Computed values

Li2GaAlO4 (C2/m); DFT-PBEsol; cell parameter a: 9.686 Å; length of lattice vector b: 2.856 Å; lattice parameter c: 4.960 Å
As3P (R-3m), Si substituting for P, 1 in 8; DFT-PBEsol; cell parameter a: 7.403 Å; lattice parameter c: 9.979 Å; mean dopant–neighbour distance over the 3 closest atoms: 2.463 Å; volume change per atom: -1.032 %